Simulation summary

- As3 Ca5 F1 (I4/mcm): r²SCAN shifted to the HSE06 gap refractive index at 589 nm (across c) 3.53, refractive index at 589 nm (along c) 3.52
- Ge3 Ni2 Y1 (I4/mmm): r²SCAN electrons per atom (filled shells, Y 4d) 2.2, band centre from the Fermi level (filled shells, Y 4d) -2.84 eV, electrons per atom (filled shells, Ni 3d) 8.9, band centre from the Fermi level (filled shells, Ni 3d) -2.23 eV, electrons per atom (filled shells, Ge 4s) 1.4, band centre from the Fermi level (filled shells, Ge 4s) -9.07 eV
- B2 RuGa: r²SCAN interband ε2 (0.5 eV) 30, interband ε2 (0.75 eV) 9.1, interband ε2 (1 eV) 4.1, interband ε2 (1.25 eV) 2.2, interband ε2 (1.5 eV) 1.6, interband ε2 (2 eV) 3.6
- Cl6 Cs2 Np1 Tl1 (Pmmn): r²SCAN+U electrons per atom (filled shells, Cs 5p) 6.0, band centre from the valence band top (filled shells, Cs 5p) -8.48 eV, electrons per atom (filled shells, Tl 6s) 1.9, band centre from the valence band top (filled shells, Tl 6s) -4.36 eV, electrons per atom (filled shells, Tl 6p) 0.7, electrons per atom (filled shells, Np 6d) 1.7